Bi2OS2 [Ibam]; HSE06 hybrid DFT; lattice constant a 6.876 Å; unit-cell edge length b 11.38 Å; unit cell dimension c 5.711 Å
Al2ScN3 [#8], C atom occupying a N lattice site (C_N) (site 2 of 6), 5.56% C; r2SCAN meta-GGA; lattice constant a 11.72 Å; unit-cell edge length b 3.260 Å; unit cell dimension c 7.590 Å; mean dopant-site bond length (CN = 4) 2.043 Å; relative change in mean atomic volume 0.907 %
titanium trialuminide [#139], Bi atom occupying a Ti lattice site (Bi_Ti) (site 2 of 2), 12.5% Bi; r2SCAN meta-GGA; lattice constant a 3.886 Å; unit cell dimension c 34.43 Å; mean dopant-site bond length (CN = 12) 3.092 Å; relative change in mean atomic volume 4.199 %
tetragonal OsCoSr2O6; r2SCAN meta-GGA; lattice constant a 5.496 Å; unit cell dimension c 8.021 Å; density ρ 7.133 g/cm3; average nearest-neighbor distance ⟨d_NN⟩ 2.074 Å; shortest interatomic distance 1.929 Å [experiment: a = 5.548, c = 7.956 Å (double perovskite)]
In2ZnBa4 [#139], Pb atom occupying an In lattice site (Pb_In), 1 in 8; r2SCAN meta-GGA; lattice constant a 8.485 Å; unit cell dimension c 8.258 Å; mean dopant-site bond length (CN = 8) 3.637 Å; relative change in mean atomic volume 0.271 %
ZnSc2O4 [#160], N atom occupying an O lattice site (N_O) (site 2 of 4), 1 in 16; r2SCAN meta-GGA; lattice constant a 6.232 Å; unit cell dimension c 14.88 Å; mean dopant-site bond length (CN = 4) 2.114 Å; relative change in mean atomic volume 0.589 %
Ba4N2HI [#166], Se atom occupying an I lattice site (Se_I), 1 in 4; r2SCAN meta-GGA; lattice constant a 4.146 Å; unit cell dimension c 44.38 Å; mean dopant-site bond length (CN = 6) 3.414 Å; relative change in mean atomic volume -1.357 %
Bi2O2Se [I4/mmm], Re substituting for Bi, 1 in 18; r2SCAN meta-GGA; lattice constant a 3.896 Å; unit cell dimension c 12.45 Å; mean dopant-site bond length (CN = 4) 1.929 Å; relative change in mean atomic volume 1.499 %
Zn2Cd4Se5Te [#8]; r2SCAN meta-GGA; lattice constant a 15.84 Å; unit-cell edge length b 4.267 Å; unit cell dimension c 10.21 Å
copper(II) tantalate [#44]; HSE06 hybrid DFT; lattice constant a 5.632 Å; unit-cell edge length b 7.434 Å; unit cell dimension c 5.193 Å; density ρ 7.964 g/cm3; average nearest-neighbor distance ⟨d_NN⟩ 1.947 Å; shortest interatomic distance 1.916 Å
SnZr6Mg [#187], Hf atom occupying a Zr lattice site (Hf_Zr) (site 1 of 2), 1 in 18; r2SCAN meta-GGA; lattice constant a 6.325 Å; unit cell dimension c 5.165 Å; mean dopant-site bond length (CN = 12) 3.156 Å; relative change in mean atomic volume -0.185 %
chalcopyrite silver thioaluminate, Bi atom occupying an Ag lattice site (Bi_Ag), 1 in 8; r2SCAN meta-GGA; lattice constant a 5.821 Å; unit cell dimension c 10.24 Å; relative change in mean atomic volume 2.098 %
BaH2O7Cl2 [#15], Se atom occupying an O lattice site (Se_O) (site 4 of 4), 1 in 14; HSE06 hybrid DFT; lattice constant a 13.45 Å; unit-cell edge length b 8.052 Å; unit cell dimension c 9.754 Å; mean distance between the dopant and the closest atom 2.202 Å; relative change in mean atomic volume 10.16 %
Sn3SiO8 [#21]; r2SCAN meta-GGA; lattice constant a 5.469 Å; unit-cell edge length b 9.745 Å; unit cell dimension c 5.500 Å; density ρ 5.803 g/cm3; average nearest-neighbor distance ⟨d_NN⟩ 1.902 Å; average distance between each O atom and its closest neighbour 1.876 Å
pyrite-type PdN2 [Pa-3], Y substituting for Pd, 1 in 8; r2SCAN meta-GGA; lattice constant a 5.061 Å; mean dopant-site bond length (CN = 6) 2.347 Å; relative change in mean atomic volume 1.946 %
Mo3NbS7Se [#8]; r²SCAN+D3(BJ); lattice constant a 25.19 Å; unit-cell edge length b 3.232 Å; unit cell dimension c 5.598 Å